Simulation summary

Q: What does r²SCAN give for a neutral C antisite on the S site in hexagonal Hf4C3S in P63/mmc, No. 194 (48 atoms/cell)?
A: The mean outward shift of the defect site's first shell of neighbours is -0.182 Å and the largest shift of a host atom is 0.186 Å.

Q: What does r²SCAN give for a neutral In antisite on the Mg site (13-fold site) in hexagonal Mg6ZnIn2 in P-62m, No. 189 (27 atoms/cell)?
A: The mean outward shift of the defect site's first shell of neighbours is 0.019 Å and the largest shift of a host atom is 0.067 Å.

Task: estimate the r²SCAN result for the neutral Mg vacancy in cubic MgHfNi4 in F-43m, No. 216 (24 atoms/cell).
Answer: mean outward shift of the defect site's first shell of neighbours -0.033 Å and largest shift of a host atom 0.221 Å

Q: What does r²SCAN give for a neutral Mo vacancy in Ti4MoNi in P4/mmm (24-atom cell)?
A: The mean outward shift of the defect site's first shell of neighbours is -0.012 Å and the largest shift of a host atom is 0.091 Å.

Task: estimate the r²SCAN result for the neutral Au vacancy in tetragonal AuGeAs2 in I-42d, No. 122 (32 atoms/cell).
Answer: mean outward shift of the defect site's first shell of neighbours -0.226 Å and largest shift of a host atom 0.235 Å

Q: What does r²SCAN give for the neutral In vacancy (10-fold site) in tetragonal NiIn5 in I4/mcm, No. 140 (24 atoms/cell)?
A: The mean outward shift of the defect site's first shell of neighbours is -0.185 Å and the largest shift of a host atom is 0.270 Å.

Task: estimate the r²SCAN result for a neutral Ge antisite on the Sn site in trigonal SnGe10Si in P3m1, No. 156 (48 atoms/cell).
Answer: mean outward shift of the defect site's first shell of neighbours -0.123 Å and largest shift of a host atom 0.151 Å

Q: What does r²SCAN give for the neutral Br vacancy (site 1 of 2) in tetragonal Cs2IrClBr5 in I4mm, No. 107 (36 atoms/cell)?
A: The mean outward shift of the defect site's first shell of neighbours is 0.174 Å and the largest shift of a host atom is 0.174 Å.

Task: estimate the r2SCAN+D3(BJ) result for the neutral Ru vacancy in orthorhombic Ru2Cl5I in Amm2, No. 38 (32 atoms/cell).
Answer: mean outward shift of the defect site's first shell of neighbours -0.016 Å and largest shift of a host atom 0.337 Å

Task: estimate the r²SCAN result for the neutral Ga vacancy in orthorhombic Hf2Cu3Ga in Fmmm, No. 69 (36 atoms/cell).
Answer: mean outward shift of the defect site's first shell of neighbours -0.005 Å and largest shift of a host atom 0.328 Å

Task: estimate the HSE06 result for a neutral Mg-on-Cd antisite (site 2 of 2) in Mg3Cd2HgTe6 in Cm (36-atom cell).
Answer: mean outward shift of the defect site's first shell of neighbours -0.037 Å and largest shift of a host atom 0.041 Å

Q: What does r²SCAN give for a neutral Cu antisite on the Ge site in orthorhombic Cu2MnGeS4 (32 atoms/cell)?
A: The mean outward shift of the defect site's first shell of neighbours is 0.018 Å and the largest shift of a host atom is 0.089 Å.

Task: estimate the r²SCAN result for the neutral Ga vacancy (site 1 of 4) in tetragonal Mg2Ga9Al in P4/mmm, No. 123 (24 atoms/cell).
Answer: mean outward shift of the defect site's first shell of neighbours -0.101 Å and largest shift of a host atom 0.233 Å

Q: What does r²SCAN give for the neutral Mg vacancy in rhombohedral MgAu4CuAl2 in R-3m, No. 166 (32 atoms/cell)?
A: The mean outward shift of the defect site's first shell of neighbours is -0.129 Å and the largest shift of a host atom is 0.151 Å.

Task: estimate the r²SCAN result for the neutral Se vacancy in orthorhombic Pb4SSe2Te in Cmmm, No. 65 (32 atoms/cell).
Answer: mean outward shift of the defect site's first shell of neighbours -0.057 Å and largest shift of a host atom 0.138 Å

Task: estimate the PBEsol result for the neutral Cu vacancy (13-fold site) in tetragonal ScCu5Sn2 in P4/mmm, No. 123 (32 atoms/cell).
Answer: mean outward shift of the defect site's first shell of neighbours -0.026 Å and largest shift of a host atom 0.228 Å

Q: What does HSE06 give for a neutral Te-on-Cd antisite (site 5 of 7) in Cd7STe6 in R3m (42-atom cell)?
A: The mean outward shift of the defect site's first shell of neighbours is 0.117 Å and the largest shift of a host atom is 0.494 Å.

Task: estimate the r²SCAN result for a neutral As antisite on the Ga site in trigonal In5Ga3As8 in P3m1, No. 156 (32 atoms/cell).
Answer: mean outward shift of the defect site's first shell of neighbours 0.102 Å and largest shift of a host atom 0.259 Å

Task: estimate the r²SCAN result for a neutral Nb antisite on the Zr site (site 1 of 2) in rhombohedral Zr2Ti2NbN5 in R3m, No. 160 (40 atoms/cell).
Answer: mean outward shift of the defect site's first shell of neighbours 0.005 Å

Task: estimate the r²SCAN result for the neutral Zr vacancy (site 3 of 3) in trigonal HfZr3P4 in P3m1, No. 156 (32 atoms/cell).
Answer: mean outward shift of the defect site's first shell of neighbours -0.024 Å and largest shift of a host atom 0.106 Å

Task: estimate the PBEsol result for a neutral Ru antisite on the Co site in cubic MnRuCoSn in F-43m, No. 216 (32 atoms/cell).
Answer: mean outward shift of the defect site's first shell of neighbours 0.041 Å and largest shift of a host atom 0.046 Å

Task: estimate the r²SCAN result for the neutral Sb vacancy (site 2 of 7) in triclinic InGa6Sb7 in P1, No. 1 (28 atoms/cell).
Answer: mean outward shift of the defect site's first shell of neighbours -0.345 Å and largest shift of a host atom 1.225 Å

Q: What does r²SCAN give for the neutral Ta vacancy in alpha-CTa2 (27 atoms/cell)?
A: The mean outward shift of the defect site's first shell of neighbours is 0.087 Å and the largest shift of a host atom is 0.087 Å.

Task: estimate the r²SCAN result for the neutral La vacancy (site 2 of 2) in orthorhombic LaZnAl in Imm2, No. 44 (24 atoms/cell).
Answer: mean outward shift of the defect site's first shell of neighbours -0.037 Å and largest shift of a host atom 0.161 Å

Task: estimate the r²SCAN result for the neutral As vacancy (next to 4 Sc and 2 Ti) in tetragonal Sc4TiAs5 in I4/m, No. 87 (40 atoms/cell).
Answer: mean outward shift of the defect site's first shell of neighbours 0.105 Å and largest shift of a host atom 0.215 Å

Q: What does r²SCAN give for a neutral Sc antisite on the Ir site in cubic Sc2IrCu in Fm-3m, No. 225 (32 atoms/cell)?
A: The mean outward shift of the defect site's first shell of neighbours is 0.138 Å and the largest shift of a host atom is 0.166 Å.

Task: estimate the r²SCAN result for a neutral Ni vacancy in CaFe2Ni3 in P6/mmm (36-atom cell).
Answer: mean outward shift of the defect site's first shell of neighbours 0.033 Å and largest shift of a host atom 0.072 Å

Task: estimate the r²SCAN result for a neutral Ag vacancy (site 1 of 2) in Ag3TaSe2Te2 in Cmm2 (32-atom cell).
Answer: mean outward shift of the defect site's first shell of neighbours -0.179 Å and largest shift of a host atom 0.212 Å

Task: estimate the r²SCAN result for the neutral Y vacancy (6-fold site) in tetragonal Y3Si2 in P4/mbm, No. 127 (30 atoms/cell).
Answer: mean outward shift of the defect site's first shell of neighbours 0.103 Å and largest shift of a host atom 0.205 Å

Q: What does r2SCAN+D3(BJ) give for the neutral Se vacancy (site 1 of 2) in rhombohedral InGa3Te2Se2 in R3m, No. 160 (32 atoms/cell)?
A: The mean outward shift of the defect site's first shell of neighbours is 0.770 Å and the largest shift of a host atom is 0.787 Å.

Task: estimate the r²SCAN result for a neutral Ta vacancy (site 2 of 3) in Ta3Mo in Pmma (32-atom cell) (remark: doubtful: a label or description may not fit the structure that was computed).
Answer: mean outward shift of the defect site's first shell of neighbours -0.049 Å

Q: What does r²SCAN give for the neutral Ti vacancy (13-fold site) in monoclinic Ti3TaC in C2/m, No. 12 (30 atoms/cell)?
A: The mean outward shift of the defect site's first shell of neighbours is 0.007 Å and the largest shift of a host atom is 0.147 Å.